Zn₂Ta in Fd-3m, +1% strain applied along the [111] axis
functional: PET-OMat-S (machine-learned potential)
E(ε) − E(0): 1.005 meV/atom
stress along the uniaxial loading direction (positive for tension): 2.116 GPa

Ru4GeSi in P-6
functional: DFT (PBE)
mean atomic volume: 14 Å³ per atom

Co₃Ir₄Ru in P2, shear strain of +2.25% between the [001] and [010] directions
functional: DFT (PBE)
near-Fermi-level density of states (DOS, window half-width ≈ 0.2 eV): 1.374 states/eV per atom
spin polarisation in the vicinity of the Fermi level: -1.18 %
maximum site-projected spin moment: 1.452 Bohr magnetons

MgCNi3 in Pm-3m, -0.8% biaxial strain in the (001) plane
functional: SCAN
near-Fermi-level density of states (DOS, window half-width ≈ 0.2 eV): 0.838 states/eV per atom

Al₄As₃Sb in Cm
functional: SevenNet-l3i5+D3(BJ) (machine-learned potential)
E_f: -0.3 eV/atom

MoWO₆ in Amm2, ε_biax = -2% in the (001) plane
functional: CHGNet 0.3.0 (machine-learned potential)
lowest zone-centre optic mode frequency (negative when imaginary): 56.42 1/cm

WTiAg₂S₆ in R3
functional: DFT (PBE)
me*: 0.61 m_0

In₇P₅As₂ in C2, C2-type order, 48% pairs of dissimilar atoms
functional: GFN1-xTB (tight binding)
remark: without LO-TO splitting
highest phonon wavenumber at q = 0 (without LO–TO splitting): 348 1/cm